Computed values

GaN (wurtzite), Be content 8.33% and Zr content 8.33% of cation sites, 0 GPa, one Ga40Be4Zr4N48 quasirandom supercell, spatially uniform +P to −P switching through P6_3/mmc
functional: r²SCAN
remark: not checked against measurements
energy barrier for polarization reversal: 368.4 meV per formula unit
energy of the polarization-reversed state with respect to the starting state, for a fixed dopant arrangement: -5.8 meV per formula unit
spontaneous polarisation along c, taken as half the switched charge: 129.1 μC/cm2

unpassivated germanium (100) in the p(2×2) tilted-dimer structure, intact adsorbed BCl3, θ = 0.78 nm⁻²
functional: r2SCAN on r2SCAN+rVV10 geometries
remark: partly dissociated, with a bond stretched by over 18%; at best metastable, as a reacted form is lower
adsorbate-induced VL shift vs. the surface before adsorption: 0.54 eV

TiSi2O6 (amorphous), one NH3 molecule, lowest-energy solute site in one amorphous cell, centred 2.42 Å from the nearest atom of the solute-free host, minimum solute–host separation r(H–O) = 2.17 Å
functional: r2SCAN on r2SCAN+rVV10 geometries
remark: not checked against measurements; a learned potential made the glass; bonds of the glass change
dissolution energy (referenced to the free gas, negative if favorable): -1.01 eV

buckled-dimer Si0.5Ge0.5(100)p(2×2) surface without adsorbates, B atom (in BCl2; bonded to 2 Cl, and to Ge of the surface) of reacted BCl3 (split into BCl2 (on Ge) and Cl (on Si)), θ = 0.82 nm⁻²
functional: r2SCAN ΔSCF on r2SCAN+rVV10 geometries
remark: not checked against measurements; one random arrangement of the alloy; other products may be lower; less sure, as electrons probably drifted into a level that the hole pulls down
XPS chemical shift of B 1s vs. B bonded to 3 Cl in BCl3(g): -3.81 eV
electronic relaxation part of the boron 1s XPS shift, referenced to B attached to 3 Cl in BCl3 vapour: -2.95 eV

NiSi (Pnma), K on Si's site
functional: r²SCAN
remark: not checked against measurements
dissolution energy of K with elemental bulk K and Si as reference states: 4.63 eV

a-In–Ga–Zn–O with cation ratio In:Ga:Zn = 2:1:2, Ga atom (bonded to 4 O; 3.98 Å from the defect) at an O vacancy holding two H (charge +2; as one H on metal and a hydroxyl; the missing O was bonded to 2 In and 1 Zn; nearest metals In at 1.8 Å, Zn at 2.5 Å, Zn at 2.7 Å, In at 2.8 Å and Zn at 3.2 Å)
functional: r²SCAN
remark: not checked against measurements; a learned potential made the glass; the structure isn't a minimum in HSE06; includes a lasting rearrangement of the glass; without the cell's charged background, about 0.2 eV higher per unit of positive charge; with the core hole its sign may differ
Ga 1s binding energy shift in the initial-state approximation, relative to the Ga mean in the pristine film: 0.05 eV
Ga 1s binding energy shift without final-state effects, relative to the same atom in the absence of the defect: -0.06 eV

MoO2Cl2* → MoO2Cl* + Cl* on tetragonal MoSi2(112), Si-terminated, 4.0 N(CH3)2 nm⁻² precoverage, periodic surface cell of 1.24 square nanometres
functional: harmonic transition-state theory on r2SCAN+rVV10//rev-vdW-DF2
remark: the same calculation in rev-vdW-DF2 missed its lab check on clean surfaces' barriers; the saddle has no imaginary mode on a rigid slab; the surface itself rearranges; any barrier to entering the layer is left out; may be too fast, as any rise to the separated fragments isn't counted
base-10 logarithm of the reaction probability per incident gas molecule at 300 °C, if not blocked by the layer: 0.0

rock salt tantalum(IV) carbide (No. 225), Rh replacing Ta
functional: GGA-PBEsol
remark: not checked against measurements
ΔE_f at a hydrostatic volume change ΔV/V_0 = -1.5%: -33 meV
ΔE_f at a hydrostatic volume change ΔV/V_0 = +1.5%: 28 meV
formation energy relative to the unstrained crystal at -2% biaxial strain in the (001) plane: -115 meV
formation energy relative to the unstrained crystal at +2% biaxial strain in the (001) plane: 31 meV
ΔE_f at -1% strain under uniaxial stress along [100]: -19 meV
ΔE_f at +1% strain under uniaxial stress along [100]: 9 meV

diffusion of the W self-interstitial along the (103)[010] symmetric tilt grain boundary in C11b WSi2
functional: RPBE
remark: not checked against measurements
segregation energy relative to the same defect in bulk WSi2 (negative = favourable): -3.22 eV

rutile titanium(IV) oxide (No. 136), Co replacing Ti, charge +2, spin 3/2, about Cs symmetry, nucleus: Co with 6 O at 1.81 to 1.91 Å, part of the defect, 1.83 Å from the atom with the most spin
functional: PBEsol on HSE06 geometries
remark: transition-metal guests' couplings missed their lab check; a lower, rearranged state exists; the orbital term is left out, and may be large
⁵⁹Co Fermi contact coupling constant: -66.6 MHz
anisotropic ⁵⁹Co hyperfine parameter b (A∥ = a + 2b): -19.9 MHz

trinickel silicide (Ni3Si) (No. 221), vacancy-assisted vanadium migration, on the Ni sublattice, in a pair with one Ni vacancy
functional: PBEsol on r2SCAN geometries
remark: not checked against measurements; an upper bound; activation energies built on it missed their lab check
migration barrier in all three dimensions: 1.01 eV
maximum saddle-point energy of the dopant-moving jumps, with the lowest dopant–vacancy pair as zero: 0.55 eV

elemental silicon (Si), Na–Au defect pair (Na_{i}–Au_{Si}), charge +1, spin 1/2, about Cs symmetry, nucleus: Au with 4 Si at 2.42 to 2.49 Å and 1 Na at 2.68 Å, part of the defect, 2.42 Å from the atom with the most spin
functional: HSE
remark: transition-metal guests' couplings missed their lab check; the ground state is unsure
¹⁹⁷Au isotropic hyperfine coupling constant: -35.1 MHz
¹⁹⁷Au anisotropic hyperfine coupling b (A_∥ = a + 2b): 18.0 MHz

reaction of MoI4 with H2O2 to form Mo(OOH)I3 and HI in the gas phase
functional: transition-state theory with Eckart tunneling on ωB97M-V//ωB97X-D3(BJ)
remark: this method missed its lab check on rates
decadic logarithm of the reaction rate constant in cm³ per molecule per second at 100 °C in the high-pressure limit: -17.8
decadic logarithm of the reaction rate constant in cm³ per molecule per second at 200 °C in the high-pressure limit: -17.0
decadic logarithm of the reaction rate constant in cm³ per molecule per second at 300 °C in the high-pressure limit: -16.4
decadic logarithm of the reaction rate constant in cm³ per molecule per second at 400 °C in the high-pressure limit: -16.0

rhombohedral barium titanium oxide, W replacing Ba
functional: HSE
remark: a charge may not be stable
ZPL for capture of a valence-band hole (initial charge state +3): 2.98 eV
d_FC (hole capture, initial charge state +3): 0.95 eV
avg. phonon energy (h⁺ capture at q = +3): 73 meV
Huang–Rhys factor (lower bound) for hole capture in the +3 charge state: 13.0
classical NMP hole-capture barrier (initial charge state +3): 1.09 eV
emission peak energy for radiative hole capture in charge state +3: 2.03 eV

ordered Hf0.5Zr0.5O2 (No. 7), Ti–Mg defect pair (Ti_{Hf}–Mg_{Hf}), polar orthorhombic phase, Hf and Zr in alternate (001) planes, charge -2, atom: Mg with 7 O at 2.05 to 2.52 Å, part of the defect
functional: r²SCAN
ground-state partial charge on magnesium from Bader analysis: 1.71 e

clean Pt(111), ordered monolayer of the alkyne C14H26 (R-C≡CH → RCC* + ½ H2, R = dodecyl), 4.28 × 10¹⁴ molecules/cm², 2 per cell
functional: BEEF-vdW on rev-vdW-DF2 geometries
remark: not checked against measurements
reaction energy per molecule relative to the uncoated surface and gas-phase molecules (negative = favorable): -1.40 eV
work function of the bare surface: 5.92 eV